{"compound": "InAs", "space_group": "F-43m", "system": "under a constant hydrostatic pressure of 8 GPa, in tension along [100], other stresses relaxed, stress and strain counted from the hydrostatic state", "method": "DFT (r2SCAN)", "enthalpy change ΔH at a tensile strain of 1% [meV atom⁻¹]": 0.4, "enthalpy change ΔH at a tensile strain of 2.5% [meV atom⁻¹]": 2.4, "enthalpy change ΔH at a tensile strain of 5% [meV atom⁻¹]": 10.2, "enthalpy change ΔH at a tensile strain of 7.5% [meV atom⁻¹]": 23.9, "enthalpy change ΔH at a tensile strain of 10% [meV atom⁻¹]": 44.0, "enthalpy change ΔH at a tensile strain of 12.5% [meV atom⁻¹]": 70.6}
{"compound": "free-standing (0001) La2O3 slab (hexagonal, P-3m1) comprising 4 cation layers", "system": "indexed on a 3.9 × 3.9 × 6.1 Å cell, 2×2 cell, with 3 NH3 taken up on each face per 53 Å² cell", "method": "r2SCAN on r2SCAN+rVV10 geometries", "remark": "not checked against measurements; sensitive to the arrangement of H", "vacuum-level difference ΔE_vac between the two sides (absolute value) [eV]": 0.01}
{"compound": "clean surface of HfO2 in the amorphous phase", "system": "C atom (in C3H9Si; bonded to 3 H and Si; C-Si 1.85 Å; one of 2 alike) of reacted SiMe3Cl (split into C3H9Si (on O) and Cl (on Hf)), coverage 0.84 per nm²", "method": "HSE06 ΔSCF on r2SCAN+rVV10 geometries", "remark": "its lab check passed, but had no case like this; one small patch, and a learned potential made the glass; other products may be lower", "C 1s core ionization energy (relative to the vacuum level of the surface with no adsorbate, calibrated using one experimental peak) [eV]": 289.03}
{"compound": "sapphire (Al2O3)", "system": "Mg-for-Al substitution complexed with a Ga-for-Al substitution, charge 0, spin 1/2, about C1 symmetry, nucleus: Mg with 6 O at 1.94 to 2.07 Å, part of the defect, 2.02 Å from the atom with the most spin", "method": "PBEsol on HSE06 geometries", "²⁵Mg NQCC [MHz]": 3.14, "site spin magnetisation (Voronoi-cell integration) [electrons]": -0.001}
{"compound": "Si2N2O", "space_group": "Cmc2_1", "system": "N on the O site complexed with a F-for-O substitution, charge +1, spin 1/2, about Cs symmetry, nucleus: Si with 4 N at 1.70 to 1.74 Å, 1.7 Å from the atom with the most spin, mean of 2 alike", "method": "hybrid DFT (HSE06)", "site spin magnetisation (Voronoi-cell integration) [electrons]": 0.003, "net s-electron spin within the atom's projector augmented-wave sphere [electrons]": -0.004, "p-orbital spin population in the atom's PAW sphere [electrons]": -0.008, "d-orbital spin population in the atom's PAW sphere [electrons]": 0.007}
{"compound": "4H-SiC", "system": "Mg-for-Si substitution complexed with C on the Si site, 4H polytype, charge +1, spin 3/2, on the hexagonal site of Si and the quasi-cubic site of Si, about Cs symmetry, nucleus: Mg with 4 C at 2.13 to 2.24 Å, part of the defect, 3.02 Å from the atom with the most spin", "method": "hybrid DFT (HSE06)", "remark": "the isotropic part lacks core polarization", "²⁵Mg A-tensor eigenvalue closest to zero [MHz]": 7.61, "²⁵Mg A-tensor eigenvalue ranked second by absolute value [MHz]": 8.11, "largest-magnitude ²⁵Mg A-tensor eigenvalue [MHz]": 10.6}
{"compound": "non-crystalline In–Ga–Zn oxide with [In]:[Ga]:[Zn] = 3:1:1", "system": "O atom (neighbours Ga at 1.77 Å (which has 5 O), Ga at 1.82 Å (5 O); 2.56 Å from the defect) at interstitial H (charge -1; as H on metal; nearest metals In at 1.8 Å, In at 2.2 Å, In at 2.8 Å, Ga at 3.6 Å and In at 3.6 Å)", "method": "LAK on r2SCAN geometries", "remark": "such values missed their lab check; a learned potential made the glass; the structure isn't a minimum in HSE06; usually not the lowest form at this charge; includes a lasting rearrangement of the glass; the sign means little, as η is near 1", "¹⁷O C_Q [MHz]": -5.08, "EFG asymmetry parameter η": 0.97}
{"compound": "amorphous-phase Ga2O3", "system": "O atom (bonded to 3 Ga at 1.86 to 1.91 Å), defect-free, quenched sample 7", "method": "r2SCAN with semicore states", "remark": "such values missed their lab check; a learned potential made the glass", "¹⁷O C_Q [MHz]": 7.50}
{"compound": "B on Si's site with added H near the interface of Si3N4 on Si(001)", "system": "0.7 Å into the Si from interface 1", "method": "hybrid DFT (HSE06)", "remark": "one site in one model; includes a wider rearrangement of the stack; not checked against measurements", "E_bind (EF at Si VBM, relative to interstitial H at 8.5 Å depth in Si, positive = bound) [eV]": 0.96, "hydrogen binding energy relative to its interstitial position 8.5 Å into the silicon (Fermi energy at the centre of the Si band gap, positive if favourable) [eV]": 1.88, "Eb (relative to H_i at 8.5 Å depth in Si, EF = EC of Si, positive if bound) [eV]": 1.34}
{"compound": "Si2Cl6 adsorbed on Si-terminated NiSi2(111) precovered with 15.6 Si per nm²", "system": "1.15 nm² cell", "method": "RPBE//rev-vdW-DF2", "remark": "the same calculation in rev-vdW-DF2 missed its lab check on clean surfaces", "E_ads (negative if bound) [eV]": 0.43, "ΔΔE_ads vs. clean surface (positive = weaker binding) [eV]": 0.05}
{"compound": "the aqueous cleavage of the Mo-O bond of MoO2(OH)-OMoO2OH (a cluster model of MoO3) by OH⁻", "system": "6 further explicit waters, etchant at 1 mol/L, hydrolysis", "method": "ωB97M-V/SMD//B3LYP-D4", "remark": "this method missed its lab check; the metal has fewer neighbors than in many solids, so may react far more easily than its film; the metal may hold too few waters; ωB97M-V's barriers on metals are below measured ones; forms with a further bridge, which can be much lower, were left out", "gas-phase electronic energy component of the Gibbs free energy of activation at 25 °C [kJ/mol]": 49.6, "contribution of implicit solvation to the free energy of activation at 25 °C [kJ/mol]": -2.4, "zero-point vibrational energy (ZPVE) contribution to the Gibbs energy of activation at 25 °C [kJ/mol]": -6.3, "thermal enthalpy contribution to the Gibbs free energy of activation at 25 °C [kJ/mol]": -3.5, "entropic component of the activation free energy (−TΔS, 25 °C) [kJ/mol]": 3.9}
{"compound": "TiSi2", "space_group": "P6222", "system": "cleavage on the (0001) plane, C40 structure, cut between atomic planes 2.19 Å apart, with Ti and Si outermost on both sides", "method": "DFT (r2SCAN)", "cohesive stress at a rigid separation of 0.15 Å [GPa]": 18.5, "cohesive stress at a rigid separation of 0.3 Å [GPa]": 28.2, "cohesive stress at a rigid separation of 0.45 Å [GPa]": 31.7, "cohesive stress at a rigid separation of 0.49 Å [GPa]": 31.9, "cohesive stress at a rigid separation of 0.6 Å [GPa]": 30.8, "cohesive stress at a rigid separation of 0.8 Å [GPa]": 26.3}
{"compound": "Br-Ge(111) surface with each top Ge atom singly terminated", "system": "etch step (*Ge)3GeBr + HF(g) → (*Ge)2GeBrF + *GeH (HF breaking the Ge-Ge back bond), 1.25 nm² cell", "method": "r2SCAN+rVV10", "remark": "its k-points omit Γ, so the gap may be too wide", "highest occupied level of the slab relative to the vacuum level before reaction [eV]": -5.82, "pre-reaction lowest unoccupied energy level of the slab with respect to vacuum [eV]": -4.51}
{"compound": "bare ZrN(100) following oxygen adsorption, 28.6 × 10¹⁴ cm⁻² O added", "system": "removal of one surface atom as Zr(g), 0.84 nm² cell", "method": "rev-vdW-DF2//r2SCAN+rVV10", "remark": "not checked against measurements; a rebuilt layer, which a real surface needn't reach; an upper bound; the slab may be too thin", "lowest removal energy found among the sites, with any ligands supplied by the surface [eV]": 14.68}
{"compound": "(0001) face of 4H-SiC terminated by hydrogen", "system": "reaction Cl(g) + H* → HCl(g) (abstraction by a radical) at a surface Si atom, 0.98 nm² cell", "method": "HSE06-D3(BJ)//r2SCAN+rVV10 with a ωB97M-V cluster correction", "remark": "not checked against measurements", "reaction energy from separated reactants to separated products [eV]": -0.44, "reaction energy ΔEr before product desorption, referenced to the separated reactants [eV]": -0.63, "desorption energy E_des of the gaseous product [eV]": 0.18}
{"compound": "gaseous Ga(CH2tBu)Cl2", "system": "name: dichloro(neopentyl)gallium", "method": "G0W0@ωB97X-D3(BJ)//ωB97X-D3(BJ)", "remark": "not checked against measurements", "binding energy of occupied level 8 counted down from the HOMO, degenerate levels counted once [eV]": 12.9, "binding energy of occupied level 9 counted down from the HOMO, degenerate levels counted once [eV]": 13.5, "binding energy of occupied level 10 counted down from the HOMO, degenerate levels counted once [eV]": 14.1, "binding energy of occupied level 11 counted down from the HOMO, degenerate levels counted once [eV]": 14.6, "binding energy of occupied level 12 counted down from the HOMO, degenerate levels counted once [eV]": 15.1, "binding energy of occupied level 13 counted down from the HOMO, degenerate levels counted once [eV]": 15.9}
{"compound": "β-Si3N4", "system": "As-for-N substitution, 6h N site, charge -2, As relaxed off the site, no free-carrier scattering, 1e20 defects/cm³, 300 K, relaxation-time approximation", "method": "HSE06 (partly with r2SCAN force constants) + T-matrix and Boltzmann transport", "remark": "the same calculation in r2SCAN missed its lab check on dopants that give free carriers; the defect's scattering is probably a little low; may not be converged in the phonon mesh; this method makes the pure crystal's conductivity far too high", "phonon frequency at 50% cumulative lattice thermal conductivity [THz]": 2.5, "phonon mean-free-path threshold below which 50% of heat conduction occurs [nm]": 400}
{"compound": "F-doped amorphous Ga-Zn-O (one F_O, Ga:Zn = 2:1)", "system": "at an O site originally bonded to Ga at 1.83 Å, Ga at 1.84 Å, Zn at 2.02 Å", "method": "HSE06 (relaxed in HSE06)", "remark": "a learned potential made the glass; not checked against measurements; one site in one model", "reaction energy ΔE for V_O (charge 0) + ½F2 → filled site (charge +1) with EF at the conduction band minimum (negative if favourable) [eV]": -3.88}
{"compound": "polar o-phase (Pca21) Hf0.5Zr0.5O2(001) with TiN(110) top and bottom contacts shorted together", "system": "8 cation planes thick, ordered alloy, rock-salt TiN strained to fit the film, abrupt single-domain model, polarization counted from cubic fluorite", "method": "PBEsol with a finer k-mesh on r2SCAN+rVV10 geometries", "remark": "the same calculation in r2SCAN+rVV10 missed its lab check; includes any change in the interface's bonding", "change in electron barrier height on polarisation reversal (pointing away from the electrode minus towards it) [eV]": 1.30}
{"compound": "non-crystalline In–Ga–Zn oxide with [In]:[Ga]:[Zn] = 1:4:1", "system": "O atom (bonded to 2 Ga and 1 Zn; 2.72 Å from the defect) at an O vacancy holding two H (charge +2; as one H on metal and a hydroxyl; the missing O was bonded to 3 Ga; nearest metals Ga at 1.5 Å, Zn at 2.9 Å, Ga at 3.0 Å, Ga at 3.0 Å and Ga at 3.0 Å)", "method": "HSE06 on r2SCAN geometries", "remark": "such values missed their lab check; a learned potential made the glass; includes a lasting rearrangement of the glass", "¹⁷O C_Q [MHz]": 4.90}
{"compound": "bare Ru(0001) surface", "system": "band of the up-and-down vibration of H bonded to three Ru (mixed with the in-plane vibration of H bonded to three Ru; 3 modes per cell) at the reacting site before the step SiH2* → SiH* + H* (earlier: SiH4 dissociates at its bond to H, then the fragment gives H to the face), 1.0 nm² cell", "method": "r2SCAN+rVV10", "remark": "one H had left the Si atom beforehand, which the equation doesn't show", "relative contribution of the named vibration to the band [%]": 76}
{"compound": "reaction Hacac* → acac* + H* on Al-terminated Ni2Al3(10-11)", "system": "Hacac: acetylacetone (enol), acac: acetylacetonate", "method": "RPBE//rev-vdW-DF2", "remark": "not checked against measurements", "energy of reaction with all species adsorbed separately [eV]": -0.62}
{"compound": "CH3* on Al-terminated θ-CuAl2(001) with 3.3 dmap/nm²", "system": "1.83 nm² cell, dmap: 1-dimethylamino-2-propoxide", "method": "r2SCAN+rVV10//rev-vdW-DF2", "remark": "the same calculation in rev-vdW-DF2 missed its lab check on clean surfaces", "E_ads (negative if bound) [eV]": -2.28}
{"compound": "loss of one H atom from adsorbed BH3 to the Rh(111) surface, leaving BH2* and H*, at a fluorine precoverage of 11.9 atoms per nm²", "system": "1.01 nm² cell", "method": "rev-vdW-DF2", "remark": "not checked against measurements", "energy of reaction with all species adsorbed separately [eV]": 0.19}